First-principles data

Compound & Symmetry & Method & Result \\
\hline
Fe1 Ga1 O6 Pt1 & #163 & r2SCAN+U & electrons per atom (filled shells, Ga 4p) 0.6; band centre from the valence band top (filled shells, Ga 4p) -4.47 eV; electrons per atom (filled shells, O 2p) 4.9; band centre from the valence band top (filled shells, O 2p) -3.16 eV \\
Pd1 Sb2 Y6 & #189 & r2SCAN+rVV10 & electrons per atom (filled shells, Sb 5p) 3.8; band centre from the Fermi level (filled shells, Sb 5p) -3.23 eV \\
C$_{8}$H$_{14}$N$_{4}$O$_{6}$P$_{2}$ & #2 & r2SCAN+rVV10 & electrons per atom (filled shells, C 2p) 2.9; band centre from the valence band top (filled shells, C 2p) -4.44 eV; electrons per atom (filled shells, H 1s) 0.6; band centre from the valence band top (filled shells, H 1s) -6.04 eV; electrons per atom (filled shells, P 3p) 1.3; band centre from the valence band top (filled shells, P 3p) -5.15 eV \\
C3 Hf2 Nb4 S3 & #15 & r2SCAN & electrons per atom (filled shells, Hf 5d) 3.0; electrons per atom (filled shells, Nb 4d) 4.1; band centre from the Fermi level (filled shells, Nb 4d) -3.85 eV; electrons per atom (filled shells, C 2p) 3.3; band centre from the Fermi level (filled shells, C 2p) -4.56 eV; electrons per atom (filled shells, S 3p) 4.6 \\
C18N2S2Br2F10 & P21/c & r2SCAN+rVV10 & electrons per atom (filled shells, Br 4p) 4.9; band centre from the valence band top (filled shells, Br 4p) -3.21 eV; electrons per atom (filled shells, F 2p) 5.2; band centre from the valence band top (filled shells, F 2p) -6.76 eV \\
Au2 Ge1 P2 & #12 & r2SCAN & electrons per atom (filled shells, P 3p) 3.6; band centre from the Fermi level (filled shells, P 3p) -4.28 eV \\
Bi2 Pb3 Se6 & #166 & r2SCAN+rVV10 & electrons per atom (filled shells, Pb 6s) 1.9; band centre from the valence band top (filled shells, Pb 6s) -7.41 eV; electrons per atom (filled shells, Pb 6p) 1.6; electrons per atom (filled shells, Bi 6s) 2.0; band centre from the valence band top (filled shells, Bi 6s) -10.53 eV; electrons per atom (filled shells, Bi 6p) 2.3 \\
C$_{10}$H$_{10}$BiBr$_{5}$N$_{2}$ & #2 & r2SCAN+rVV10 & electrons per atom (filled shells, Bi 6p) 1.7; band centre from the valence band top (filled shells, Bi 6p) -2.77 eV; electrons per atom (filled shells, C 2p) 2.6; band centre from the valence band top (filled shells, C 2p) -5.42 eV; electrons per atom (filled shells, Br 4p) 5.5; band centre from the valence band top (filled shells, Br 4p) -1.08 eV \\
Ag4 Ca1 In6 & #121 & r2SCAN & electrons per atom (filled shells, Ag 4d) 9.7; band centre from the Fermi level (filled shells, Ag 4d) -5.75 eV; electrons per atom (filled shells, In 5s) 1.4; band centre from the Fermi level (filled shells, In 5s) -5.51 eV; electrons per atom (filled shells, In 5p) 2.2; band centre from the Fermi level (filled shells, In 5p) -2.94 eV \\
C$_{28}$H$_{16}$Br$_{4}$N$_{4}$ & #2 & r2SCAN+rVV10 & electrons per atom (filled shells, Br 4p) 4.9; band centre from the valence band top (filled shells, Br 4p) -2.86 eV \\
Br16 Ge3 Mn5 & #8 & r2SCAN+U+rVV10 & electrons per atom (filled shells, Mn 3d) 5.2; band centre from the valence band top (filled shells, Mn 3d) -3.69 eV; electrons per atom (filled shells, Ge 4s) 2.0; band centre from the valence band top (filled shells, Ge 4s) -6.13 eV; electrons per atom (filled shells, Ge 4p) 1.6; electrons per atom (filled shells, Br 4p) 5.5 \\
MgRh2Ga2 & P4/mbm & r2SCAN & electrons per atom (filled shells, Rh 4d) 8.5; band centre from the Fermi level (filled shells, Rh 4d) -2.72 eV; electrons per atom (filled shells, Ga 4s) 1.1; band centre from the Fermi level (filled shells, Ga 4s) -7.37 eV; electrons per atom (filled shells, Ga 4p) 2.3; band centre from the Fermi level (filled shells, Ga 4p) -3.79 eV \\